(11-20)-oriented trigonal AlGa3N4 surface in P3m1, 4.8-Å-thick slab by GGA-PBE => ionization energy 5.51 eV